We ran binary-encounter-Bethe (BEB) theory on G0W0 levels//ωB97X-D3(BJ) on gaseous V(CF3)Cl3 (name: trichloro(trifluoromethyl)vanadium) (remark: not checked against measurements) and found that its ionization rate constant Kiz for Maxwellian electrons at Te = 2 eV is 1.9e-16 m³/s, its ionization rate constant Kiz for Maxwellian electrons at Te = 3 eV is 2.1e-15 m³/s, its ionization rate constant Kiz for Maxwellian electrons at Te = 5 eV is 1.7e-14 m³/s and its ionization rate constant Kiz for Maxwellian electrons at Te = 10 eV is 1e-13 m³/s.
When a Ga atom (bonded to 5 O; 3.77 Å from the defect) at an O vacancy holding one H (charge -1; as H on metal; the missing O was bonded to 3 In and 1 Ga; nearest metals Ga at 1.8 Å, In at 2.2 Å, In at 2.4 Å, In at 2.7 Å and Ga at 2.8 Å) in amorphous In-Ga mixed oxide with a molar In-to-Ga ratio of 1:2 is calculated with r2SCAN (remark: not checked against measurements; a learned potential made the glass; metals trap two of the electrons, and in HSE06 such forms are almost never as stable as charge +1; includes a lasting rearrangement of the glass; without the cell's charged background, about 0.2 eV higher per unit of positive charge; with the core hole its sign may differ), the Ga 1s XPS binding energy shift (initial-state approximation) referenced to the mean of all Ga sites in the defect-free film is 0.16 eV and the defect-induced initial-state shift in the Ga 1s binding energy of the same atom is 0.05 eV.
We ran r2SCAN on As on C's site next to a vacancy of C in C (Fd-3m) (net spin 2 μB at charge +1 and 1 μB at charge 0) (remark: this method missed its lab check) and found that its charge-state transition level (0/+) referenced to the VBM is 0.23 eV and its charge-state transition level (0/+) under the CBM is 4.13 eV.
We ran PBEsol on a 5-atom Cu cluster on TiN(111) terminated by a complete F layer at the positions of the next N layer (minimum-energy configuration found, non-reacted with the surface) (remark: the same calculation in r2SCAN+rVV10 missed its lab check; the intact adatom is only metastable; a cluster changed between flat and heaped in this method; an idealized termination; the flat form isn't level) and found that its cluster binding energy per atom vs. separated adatoms on the surface (positive = bound) is 1.85 eV and its detachment energy of one atom to an isolated adatom is 2.43 eV.
We ran r2SCAN+rVV10//rev-vdW-DF2 on SiHCl3* → SiCl3* + H* on F-precovered, Si-terminated Mo3Si(110) (14.8 F/nm²) (lateral cell area: 1.35 nm²) (remark: the same calculation in rev-vdW-DF2 missed its lab check on clean surfaces' barriers; the surface itself rearranges; the layer rearranges into a lower form than its reference; the layer has a lower arrangement that the search missed; counts from the reactant's rearranged layer; the top may be too high, as its layer is in a higher form than the reactant's; may include a further rebuilding of the surface; the barrier may be too low, as DFT didn't follow the whole path) and found that its forward barrier Ea,fwd, referenced to the adsorbed reactant is 1.20 eV.
We ran r2SCAN on V_{O}-Ba_{Hf} in monoclinic HfO2 (3-coordinate O site, mean O–Hf bond length 2.08 Å, spin-only moments 1 μB (charge -1) and 0 μB (charge -2)) (remark: such values missed their lab check) and found that its relaxation energy in charge state -1, from the equilibrium geometry of charge state -2 is 0.87 eV, its electron–phonon coupling strength (Huang–Rhys factor) in charge state -1, from the geometry of charge state -2 is 26, its effective harmonic phonon energy of the q = -1 potential energy curve in the -1/-2 configuration coordinate diagram is 26 meV, its relaxation energy in charge state -2, from the equilibrium geometry of charge state -1 is 0.76 eV, its electron–phonon coupling strength (Huang–Rhys factor) in charge state -2, from the geometry of charge state -1 is 23 and its effective harmonic phonon energy of the q = -2 potential energy curve in the -1/-2 configuration coordinate diagram is 24 meV.
We ran PBEsol on r2SCAN geometries on In-for-Ni substitution in amorphous Ni50Ta50 (unweighted average over sites) (remark: the same calculation in r2SCAN missed its lab check; a learned potential made the glass; some hops end in hardly any well; only 1 site gave a value; sites were chosen for an easy hop of the host's atom) and found that its Q − Q_self for the vacancy hop, with Ni as the self-diffusing atom (barrier difference less binding) is 0.59 eV.
When the intermediate in the aqueous cleavage of the Si-O bond of Si(OH)2-O in the ring Si(OH)2O(SiH2O)2 (a cluster model of strained SiO2) by H2PO4⁻ (3 further explicit waters, etchant at 1 mol/L, associative path; at this point: adduct) is calculated with ωB97M-V/SMD//B3LYP-D4, the Wiberg index of the scissile Si–O bond to the leaving group is 0.66, the net atomic charge of the silicon centre from intrinsic atomic orbitals is 1.86 e and the leaving O atom charge (IAO) is -1.02 e.
We ran ωB97X-D3(BJ) on the gas-phase adduct of Sc(NH2)Cl2 with NH3 preceding protonolysis to Sc(NH2)2Cl and HCl (multiplicity: singlet) and found that its r(H–Cl) for the bond made in the reaction is 3.18 Å and its Mayer bond order of the H–Cl bond formed in the reaction is 0.00.
When a Ga atom (bonded to 4 O; to 5 O without the defect; 2.28 Å from the defect) at an O vacancy (charge +2; the missing O was bonded to 3 Ga; nearest metals Ga at 1.4 Å, Ga at 2.0 Å, Ga at 2.3 Å, Ga at 2.7 Å and Ga at 3.3 Å) in Ga2O3 (amorphous) is calculated with r2SCAN (remark: not checked against measurements; a learned potential made the glass; without the cell's charged background, about 0.2 eV higher per unit of positive charge; with the core hole its sign may differ), the Ga 1s XPS binding energy shift (initial-state approximation) referenced to the mean of all Ga sites in the defect-free film is 0.02 eV and the defect-induced initial-state shift in the Ga 1s binding energy of the same atom is -0.02 eV.
We ran r2SCAN on an In atom (with a share of the trapped electrons; neighbours O at 2.14, 2.20 and 2.21 Å; nearest metal Zn at 2.57 Å; 1.72 Å from the defect) at an O vacancy holding one H (charge -1; as H on metal; the missing O was bonded to 1 In, 1 Ga and 2 Zn; nearest metals In at 1.7 Å, Zn at 2.1 Å, Zn at 2.2 Å, Ga at 2.6 Å and Ga at 3.5 Å) in amorphous indium gallium zinc oxide with an atomic ratio of In:Ga:Zn = 1:1:2 (remark: a learned potential made the glass; metals trap two of the electrons, and in HSE06 such forms are almost never as stable as charge +1) and found that its defect-induced increase in the s-electron population of the atom's sphere is 0.22.
When V_{N}-Si_{Al} in wurtzite AlN (charge -1, spin 1/2, about Cs symmetry, nucleus: Al with 4 N at 1.89 to 1.91 Å, 3.33 Å from the atom with the most spin, mean of 2 alike) is calculated with DD-PBE0 on HSE06 geometries (remark: the isotropic part lacks core polarization), the ²⁷Al isotropic hyperfine coupling constant is 17.9 MHz and the ²⁷Al dipolar hyperfine coupling b (A∥ = a_iso + 2b) is 1.11 MHz.
When zb-ZnO:Ca with Ca on 41.7% of cation sites (σ = 0, single SQS configuration, Zn28Ca20O48) is calculated with LDA (remark: not checked against measurements), the lattice parameter a is 4.725 Å.
We ran rev-vdW-DF2 on the band of the antisymmetric C-H stretch of CH3 bonded to N (the lower in wavenumber of 2 such; 5 modes per cell) at the reacting site after the step B-O-H* + Hf(NMe2)4 → B-O-Hf(NMe2)3* + HNMe2 (earlier: BCl3 binds at O-H and loses Cl as HCl, then H2O replaces the grafted group's Cl with OH, releasing HCl (twice)) on (101)-oriented alpha-cristobalite SiO2 with 4.9 Q3 Si-OH surface sites per nm² (A_cell = 1.6 nm²) (remark: the product may have lower forms) and found that its mean internuclear distance r of the bonds taking part in the stretch is 1.110 Å.
We ran r2SCAN+rVV10 on the reaction Ti-O + HCl → Ti-Cl + H-O of one molecule with one Ti-O bond in amorphous phase of SrTiO3 (at one 1.78 Å bond picked for a low product, with the attacked Ti bonded to 4 O, and the leaving O to 1 Ti and 3 Sr at angles of 91°, 107° and 148° to the bond) (remark: this method missed its lab check on reaction energies; a learned potential made the glass; other bonds change too; the search is unsure in glasses with a metal; the molecule falls apart with no barrier; the attacked bond doesn't fully break; includes a lasting rearrangement of the glass) and found that its overall reaction energy from the free gas molecule and guest-free glass to the product (negative if downhill) is -1.56 eV.
When gaseous NiFCl (name: chlorofluoronickel) is calculated with binary-encounter-Bethe (BEB) theory on G0W0 levels//ωB97X-D3(BJ) (remark: not checked against measurements), the maximum total electron-impact ionization cross section is 7.26 Å² and the electron energy at the peak of the ionisation cross section is 102 eV.